Calculated properties

Task: estimate the r2SCAN shifted to the HSE06 gap result for Tl18MgNa14K6 [Pm-3].
Answer: refractive index at long wavelengths 5.76, electronic permittivity 33.1, refractive index at 589 nm 3.26, onset of direct absorption at 1 per μm 0.45 eV, computed onset above band gap 0.22 eV and onset of direct absorption at 10 per μm 0.67 eV

Task: estimate the r²SCAN result for CaErO4B [Pnma].
Answer: electron mass (along b) 0.40 m_e, electron mass (along c) 0.67 m_e and electron mass (along a) 0.75 m_e

Task: estimate the r2SCAN+rVV10 result for ScSiTe3 [P-31m].
Answer: electron density of states mass 1.4 m_e, effective density of conduction states at 300 K 4e+19 per cm³, distance to the next conduction band 0.64 eV, hole mass 0.46 m_e, hole density of states mass 1.2 m_e and effective density of valence states at 300 K 3.4e+19 per cm³

Q: What does r²SCAN give for Pd2RhTa [P4/mmm]?
A: The energy of formation is -0.51 eV per atom.

Task: estimate the r²SCAN result for Ga4Pt3MgY2 [P-4m2].
Answer: elastic constant (C11) 129 GPa, elastic constant (C12) 105 GPa, elastic constant (C13) 108 GPa, elastic constant (C33) 168 GPa, elastic constant (C44) 46.5 GPa and elastic constant (C66) 36.3 GPa

Q: What does r2SCAN+rVV10 give for PaPmBa2S6 [P2_1/c]?
A: The volume is 28.3 Å³ per atom.

Q: What does r²SCAN give for Rh3ZnIn3 [R-3m]?
A: The reflectance (450 nm) is 50 %, the reflectance (550 nm) is 60 %, the reflectance (633 nm) is 63 % and the reflectance (650 nm) is 63 %.

Task: estimate the r2SCAN+rVV10 result for Bi4InCa2 [I4/mmm].
Answer: unscreened plasma energy of free electrons 6.32 eV, least unscreened plasma energy over polarisations 3.74 eV, lowest plasmon 12.00 eV, plasmonic quality −ε1/ε2 at 633 nm 1.2, sunlight absorbed by an opaque piece 26 % and daylight through a 10 nm film 35 %

Task: estimate the r2SCAN+rVV10 shifted to the HSE06 gap result for Te2SeO7 [Pmn2_1].
Answer: refractive index at 589 nm (along a) 2.04, refractive index at 589 nm (along b) 2.09 and refractive index at 589 nm (along c) 2.03

Q: What does r²SCAN give for Ca2Pd3InGe4 [P-4m2]?
A: The interband ε2 (0.5 eV) is 76, the interband ε2 (0.75 eV) is 39, the interband ε2 (1 eV) is 25, the interband ε2 (1.25 eV) is 20, the interband ε2 (1.5 eV) is 16 and the interband ε2 (2 eV) is 9.7.

Task: estimate the r2SCAN+rVV10 result for PoI2Br6 [C2/c].
Answer: electrons per atom (filled shells, Po 6p) 2.7, electrons per atom (filled shells, I 5p) 4.8, band centre from the valence band top (filled shells, I 5p) -1.61 eV, electrons per atom (filled shells, Br 4p) 5.2 and band centre from the valence band top (filled shells, Br 4p) -2.43 eV

Q: What does r²SCAN give for Rh4PtIn5 [P4/mmm]?
A: The bulk modulus is 170 GPa.

Q: What does r²SCAN give for InFe2La2 [Immm]?
A: The elastic constant (C11) is 96.4 GPa, the elastic constant (C12) is 52.3 GPa, the elastic constant (C13) is 41.0 GPa, the elastic constant (C22) is 94.0 GPa, the elastic constant (C23) is 30.7 GPa and the elastic constant (C33) is 79.1 GPa.

Task: estimate the r2SCAN+rVV10 result for Ag3Te2S [Cmcm].
Answer: states at the Fermi level 0.29 per eV per atom

Task: estimate the r2SCAN+rVV10 result for Bi2GaBa [C2/c].
Answer: mean Bader basin volume (Ba) 29.3 Å³, mean Bader basin volume (Ga) 22.2 Å³ and mean Bader basin volume (Bi) 39.3 Å³

Q: What does r²SCAN give for AlZn4Sc5 [P4/mmm]?
A: The states at the Fermi level is 0.67 per eV per atom.

Task: estimate the r2SCAN+rVV10 shifted to the HSE06 gap result for TlCs2HCl6 [I4mm].
Answer: onset of direct absorption at 1 per μm 3.43 eV, computed onset above band gap 0.21 eV, onset of direct absorption at 10 per μm 3.88 eV, direct absorption at 589 nm 0.00 per μm and efficiency of an ideal solar cell 0.5 μm thick by direct absorption 1.5 %

Task: estimate the r²SCAN result for AlPd2Mg2 [Immm].
Answer: colour CIELAB (L*) 81, colour CIELAB (a*) -1, colour CIELAB (b*) 3 and colour CIELAB (C*) 4

Q: What does r2SCAN+rVV10 give for C7H14ClNS2Sn [P-1]?
A: The nearest neighbours (H–C) is 1.09 Å, the nearest neighbours (N–C) is 1.32 Å, the nearest neighbours (C–S) is 1.71 Å, the nearest neighbours (Sn–C) is 2.12 Å and the nearest neighbours (Sn–Cl) is 2.49 Å.

Task: estimate the r²SCAN result for Al6C3N2 [R-3m].
Answer: mean Bader basin volume (Al) 4.2 Å³, mean Bader basin volume (C) 20.2 Å³ and mean Bader basin volume (N) 18.8 Å³

Task: estimate the r²SCAN result for ScTiGa6 [P4/mmm] (remark: metallic, and in good metals electrons carry most of the heat).
Answer: bulk over shear modulus 2.95, longitudinal sound speed 4.56 km/s, transverse sound speed 2.20 km/s, mean sound speed 2.48 km/s, Debye temperature 292 K and minimum lattice thermal conductivity 0.78 W/(m K)

Task: estimate the r2SCAN+rVV10 result for Au2Ba3As4 [C2/m].
Answer: mean interband ε2 from 800 to 2500 nm 16

Task: estimate the r²SCAN result for Ba2GaSn3 [Pmm2].
Answer: nearest neighbours (Ga–Sn) 2.68 Å, nearest neighbours (Sn–Sn) 2.87 Å and nearest neighbours (Ba–Sn) 3.66 Å

Q: What does r²SCAN give for Zr8Co2Pt [C2/m]?
A: The reflectance (450 nm) is 54 %, the reflectance (550 nm) is 54 %, the reflectance (633 nm) is 56 % and the reflectance (650 nm) is 57 %.